DFT results

At the r²SCAN level, In2O3 (Ia-3) with Mo on 1.56% of the In sites (4.8×10²⁰ cm⁻³) (periodic array of neutral dopants, site beside 6 O, at the undoped r2SCAN lattice, site symmetry -3, no spin-orbit coupling) (remark: not checked against measurements; another form is close in energy, and other methods may prefer it; dopant states pin the Fermi level, so the carrier count is an estimate) shows a centroid of the majority-spin Mo d resonance in the conduction band, measured from the valence band maximum of 2.08 eV, an E_min(Mo d, majority spin, CB) − E_VBM of 1.90 eV, a top of the majority-spin Mo d level in the conduction band above the valence band edge of 2.17 eV, a filling of the majority-spin molybdenum d level in the conduction band of 87 % and a PDOS weight on Mo of the majority-spin Mo-d conduction-band level of 75 %.